Computed values

Within r²SCAN+U, triclinic W2V3Fe3Li4O16 in P1 is found to have an O 2p orbital occupancy per atom of 5.0 and a mean energy of the filled oxygen 2p states measured from the valence band edge of -4.59 eV.

Within r²SCAN, cubic GaCuY2 in Fm-3m is found to have an Y 4d orbital occupancy per atom of 2.1, an occupied Y 4d band center relative to the Fermi level of -2.13 eV, a Cu 3d orbital occupancy per atom of 9.7, an occupied Cu 3d band center relative to the Fermi level of -3.05 eV, a Ga 4s orbital occupancy per atom of 1.2 and an occupied Ga 4s band center relative to the Fermi level of -6.43 eV.

tetragonal Ir3RhSr2Si4 in P-4m2 was studied in r²SCAN, where its Rh 4d orbital occupancy per atom equals 8.5, its occupied Rh 4d band center relative to the Fermi level equals -3.24 eV, its Ir 5d orbital occupancy per atom equals 8.2, its occupied Ir 5d band center relative to the Fermi level equals -3.31 eV, its Si 3p orbital occupancy per atom equals 2.8 and its occupied Si 3p band center relative to the Fermi level equals -4.02 eV.

Within r²SCAN, monoclinic Na2MnN4H8 in P21/c is found to have a Mn 3d orbital occupancy per atom of 5.2, a mean energy of the filled manganese 3d states measured from the valence band edge of -1.90 eV, a N 2p orbital occupancy per atom of 4.5, a mean energy of the filled nitrogen 2p states measured from the valence band edge of -4.25 eV, a H 1s orbital occupancy per atom of 0.4 and a mean energy of the filled hydrogen 1s states measured from the valence band edge of -7.01 eV.

YCoIr in Imma was studied in r²SCAN, where its Y 4d orbital occupancy per atom equals 2.2, its occupied Y 4d band center relative to the Fermi level equals -2.76 eV, its Co 3d orbital occupancy per atom equals 7.7, its occupied Co 3d band center relative to the Fermi level equals -2.56 eV, its Ir 5d orbital occupancy per atom equals 8.1 and its occupied Ir 5d band center relative to the Fermi level equals -2.93 eV.

Within r²SCAN+rVV10, monoclinic ThTe3 in P21/m is found to have a Th 6d orbital occupancy per atom of 2.6, a Th 5f orbital occupancy per atom of 0.6, a mean energy of the filled thorium 5f states measured from the valence band edge of -1.08 eV, a Te 5s orbital occupancy per atom of 1.8, a mean energy of the filled tellurium 5s states measured from the valence band edge of -10.31 eV and a Te 5p orbital occupancy per atom of 4.2.

Sr3Cu2O4I2 in I4/mmm was studied in r²SCAN+U+rVV10, where its Cu 3d orbital occupancy per atom equals 9.3, its mean energy of the filled copper 3d states measured from the valence band edge equals -3.91 eV, its O 2p orbital occupancy per atom equals 5.3, its mean energy of the filled oxygen 2p states measured from the valence band edge equals -2.22 eV, its I 5p orbital occupancy per atom equals 5.6 and its mean energy of the filled iodine 5p states measured from the valence band edge equals -1.30 eV.

Within r²SCAN+rVV10, C14H10N4O6S in P-1 is found to have a C 2p orbital occupancy per atom of 2.7, a mean energy of the filled carbon 2p states measured from the valence band edge of -5.55 eV, a H 1s orbital occupancy per atom of 0.6, a mean energy of the filled hydrogen 1s states measured from the valence band edge of -5.84 eV, an O 2p orbital occupancy per atom of 4.4 and a mean energy of the filled oxygen 2p states measured from the valence band edge of -3.64 eV.

monoclinic BiZnSr2As in P21/m was studied in r²SCAN+rVV10, where its Zn 3d orbital occupancy per atom equals 10, its mean energy of the filled zinc 3d states measured from the valence band edge equals -7.57 eV, its Bi 6s orbital occupancy per atom equals 1.9, its mean energy of the filled bismuth 6s states measured from the valence band edge equals -10.86 eV, its Bi 6p orbital occupancy per atom equals 4.7 and its mean energy of the filled bismuth 6p states measured from the valence band edge equals -2.07 eV.

Within r²SCAN+rVV10, NH4H2PO4 in P212121 is found to have a N 2p orbital occupancy per atom of 4.2, a mean energy of the filled nitrogen 2p states measured from the valence band edge of -6.15 eV, a H 1s orbital occupancy per atom of 0.4, a mean energy of the filled hydrogen 1s states measured from the valence band edge of -6.61 eV, a P 3p orbital occupancy per atom of 1.1 and a mean energy of the filled phosphorus 3p states measured from the valence band edge of -4.93 eV.

orthorhombic Ni5LaP2 in Immm was studied in r²SCAN, where its La 5d orbital occupancy per atom equals 2.4, its occupied La 5d band center relative to the Fermi level equals -3.10 eV, its La 4f orbital occupancy per atom equals 0.2, its occupied La 4f band center relative to the Fermi level equals -2.18 eV, its Ni 3d orbital occupancy per atom equals 8.8 and its occupied Ni 3d band center relative to the Fermi level equals -2.16 eV.

monoclinic IrRhLa2 in P21/m was studied in r²SCAN, where its La 5d orbital occupancy per atom equals 2.1, its occupied La 5d band center relative to the Fermi level equals -2.23 eV, its La 4f orbital occupancy per atom equals 0.2, its occupied La 4f band center relative to the Fermi level equals -1.62 eV, its Rh 4d orbital occupancy per atom equals 8.4 and its occupied Rh 4d band center relative to the Fermi level equals -1.94 eV.